{"formula": "elementary silicon diffusion step along the O–Si⁴⁺–O linkage in model A of the Si(111)–SiO2 boundary (around site 16, Si–O–Si = 139° and 152°)", "xc": "HSE06 (VASP, on relaxed structures)", "E_form vs. the atom in crystalline Si [eV]": 4.23, "energy difference for the hop (final minus initial) [eV]": 0.630, "hopping barrier [eV]": 2.55}
{"formula": "migration of boron along the 117° Si(IV)-O-Si(IV) bridge (no. 1) in model G of amorphous SiO2", "xc": "HSE06 hybrid DFT", "E_form vs. the atom in crystalline Si [eV]": 2.30, "energy difference for the hop (final minus initial) [eV]": 0.430, "hopping barrier [eV]": 1.49}
{"formula": "As migration along O–Si⁴⁺–O at the Si(111)/SiO2 interface (model A, site 14, Si–O–Si angles 139° and 118°)", "xc": "r²SCAN (CP2K, on a learned potential's structure, spin orbit: False)", "E_form vs. the atom in crystalline Si [eV]": 5.92}
{"formula": "Ge migration along Si⁰–Ge–CH2 (Ge substituting for Si³⁺ and CH2 for O) at the Si(110)/SiO2 interface (model G, entry 7, Si–Si distance 2.42 Å, Si–O–Si angle 128°) under +4.0% strain", "xc": "PET-MAD (a learned potential)", "E_form vs. the atom in crystalline Si [eV]": 1.86, "energy difference for the hop (final minus initial) [eV]": 0.230}
{"formula": "N migrating along C-O-Si⁴⁺ (C substituting for Si⁴⁺) in amorphous SiO2 (model A, across 2, Si-O-Si bond angle 123°)", "xc": "r²SCAN (VASP, on a learned potential's structure, mesh: 2)", "E_form vs. the atom in crystalline Si [eV]": 1.69}
{"formula": "C diffusion step along (NH)_O–Si⁴⁺–O in Si(110)/SiO2 interface model B at a strain of -3.5% (around site 17, ∠Si–O–Si = 136° and 130°)", "xc": "HSE06 hybrid DFT", "E_form vs. the atom in crystalline Si [eV]": 2.56}
{"formula": "strontium diffusion step along an O-Si⁴⁺-O unit in +2.0%-strained amorphous SiO2 (structure A, around site 110, 150° and 144° Si-O-Si bridges)", "xc": "r²SCAN (CP2K, on a learned potential's structure)", "E_form vs. the atom in crystalline Si [eV]": -1.49}
{"formula": "Ge migration along O–Si⁴⁺–O at the Si(001)/SiO2 interface (model A, site 19, Si–O–Si angles 144° and 155°)", "xc": "HSE06 hybrid DFT", "E_form vs. the atom in crystalline Si [eV]": 2.91, "energy difference for the hop (final minus initial) [eV]": 1.24, "hopping barrier [eV]": 1.88}
{"formula": "Si hopping along Si⁰-C(for Si¹⁺)-O at a Si(110)/SiO2 interface, model G (entry 55: Si-Si 2.34 Å, Si-O-Si 150°) at +1.0% strain", "xc": "r²SCAN (VASP, on a learned potential's structure, mesh: 3)", "E_form vs. the atom in crystalline Si [eV]": 2.71}
{"formula": "one Mg atom migrating along the O-Sn-O linkage (tin in place of Si⁴⁺) around site 20 at the interface of SiO2 with (110)-oriented silicon (model B, Si-O-Si angles 138° and 142°)", "xc": "HSE06 hybrid DFT", "E_form vs. the atom in crystalline Si [eV]": -5.94}
{"formula": "F diffusion along the Si⁰–Si³⁺–O pathway at a thick Si(001)/SiO2 interface (model H, entry 22, Si–Si distance 2.42 Å, Si–O–Si angle 142°)", "xc": "HSE06 hybrid DFT", "E_form vs. the atom in crystalline Si [eV]": -1.73, "energy difference for the hop (final minus initial) [eV]": -0.06, "hopping barrier [eV]": 2.63}
{"formula": "P migration along the Si⁰-Si³⁺-O path at a rough Si(001)/SiO2 interface (entry 2, Si-Si bond length 2.27 Å, Si-O-Si angle 124°)", "xc": "HSE06 (VASP, on relaxed structures, arrangements: 3, force limit: 0.04)", "E_form vs. the atom in crystalline Si [eV]": 2.55}
{"formula": "Si(III)–GeH2–Si(IV) migration path of O at the Si(111)–SiO2 boundary (structure A, bridging O replaced by GeH2, across site 22, Si–O–Si = 141°, +2.0% strain)", "xc": "HSE06 hybrid DFT", "E_form vs. the atom in crystalline Si [eV]": -0.38, "energy difference for the hop (final minus initial) [eV]": -0.180}
{"formula": "O–Si⁴⁺–O hop of Na in a-SiO2 (model D, site 18, θ(Si–O–Si) = 116°, 148°)", "xc": "r²SCAN (VASP, relaxed, force limit: 0.015)", "E_form vs. the atom in crystalline Si [eV]": -2.07}
{"formula": "As hopping along Si³⁺-O-Ge(for Si³⁺) at a Si(001)/SiO2 interface, model B (across 6: Si-O-Si 137°)", "xc": "r²SCAN (CP2K, relaxed, cutoff ry: 1200, force limit: 0.02, mesh: 1, spin orbit: False)", "E_form vs. the atom in crystalline Si [eV]": 3.94}
{"formula": "S hopping along O-Si⁴⁺-S(for O) in amorphous SiO2, model B (around 70: Si-O-Si 132° and 141°)", "xc": "HSE06 (CP2K, on relaxed structures, arrangements: 3)", "E_form vs. the atom in crystalline Si [eV]": 1.30}
{"formula": "elementary Se diffusion step along Si⁰→Si²⁺→Ge (Ge-for-O substitution) at the interface of SiO2 with (001)-oriented silicon (model B, entry 45, 2.33 Å Si–Si bond, 149° Si–O–Si angle)", "xc": "HSE06 hybrid DFT", "E_form vs. the atom in crystalline Si [eV]": -0.69}
{"formula": "Tl hopping along Si³⁺-Si³⁺-O in amorphous SiO2 with an oxygen vacancy (entry 2: Si-Si 2.32 Å, Si-O-Si 117°) at +0.2% strain", "xc": "HSE06 hybrid DFT", "E_form vs. the atom in crystalline Si [eV]": 1.93, "energy difference for the hop (final minus initial) [eV]": -2.52, "hopping barrier [eV]": 0.26}
{"formula": "Be hopping along O-Ge(for Si⁴⁺)-O in amorphous SiO2, model E (around 141: Si-O-Si 164° and 120°)", "xc": "HSE06 hybrid DFT", "E_form vs. the atom in crystalline Si [eV]": -1.04, "hopping barrier [eV]": 0.94}
{"formula": "C jump along Ge–O–Si(IV) (substitutional Ge at one Si(IV) site) in amorphous SiO2 model B (across 31: Si–O–Si = 138°)", "xc": "HSE06 (CP2K, on relaxed structures)", "E_form vs. the atom in crystalline Si [eV]": 3.52}
{"formula": "gallium migrating across site 19 along the 150° Si²⁺-O-Si²⁺ bridge in thick Si(001)/SiO2 interface model E", "xc": "HSE06 (VASP, on a learned potential's structure, mesh: 2)", "E_form vs. the atom in crystalline Si [eV]": 3.43}
{"formula": "Si(0)-Si(III)-O hop of C at the interface of (110) silicon with SiO2 (structural model H, entry 17, 2.34 Å Si-Si bond, 129° Si-O-Si angle)", "xc": "HSE06 hybrid DFT", "E_form vs. the atom in crystalline Si [eV]": 1.88, "energy difference for the hop (final minus initial) [eV]": 2.01, "hopping barrier [eV]": 2.46}
{"formula": "Sb hopping along Si³⁺-O-Si⁴⁺ at a Si(110)/SiO2 interface, model B (across 5: Si-O-Si 127°)", "xc": "HSE06 hybrid DFT", "E_form vs. the atom in crystalline Si [eV]": 3.35}
{"formula": "O hopping along O-Si⁴⁺-O in amorphous SiO2, model D (around 40: Si-O-Si 123° and 128°)", "xc": "HSE06 (VASP, on a learned potential's structure, repeats: 2x1x1)", "E_form vs. the atom in crystalline Si [eV]": 3.72}
{"formula": "H hopping along As(for O)-Si⁴⁺-CH2(for O) in amorphous SiO2, model E (around 31: Si-O-Si 120° and 120°)", "xc": "PET-MAD (a learned potential)", "E_form vs. the atom in crystalline Si [eV]": -1.97, "hopping barrier [eV]": 2.40}
{"formula": "hydrogen diffusion via the O–Si⁴⁺–O path around site 30 (∠Si–O–Si = 153° and 157°) in model B of the +1.0%-strained Si(001)/SiO2 interface", "xc": "HSE06 hybrid DFT", "E_form vs. the atom in crystalline Si [eV]": 0.36, "energy difference for the hop (final minus initial) [eV]": 0.03, "hopping barrier [eV]": 0.97}
{"formula": "P hopping along Ge(for Si¹⁺)-O-Si⁴⁺ at a Si(111)/SiO2 interface, model A (across 35: Si-O-Si 151°)", "xc": "HSE06 (CP2K, on a learned potential's structure, spin orbit: False)", "E_form vs. the atom in crystalline Si [eV]": 1.52}